{"compound": "SrMg2Ir2", "space_group": "I4/mmm", "system": "(100) surface, 13.1 Å film", "method": "LDA", "remark": "doubtful: it includes the strain energy of another functional's geometry", "E_surf [J/m^2]": 1.3}
{"compound": "La2AgP2O", "space_group": "C2/m", "system": "(110) surface, 8.0 Å film", "method": "HSE06", "calculated VBM–CBM gap [eV]": 1.3}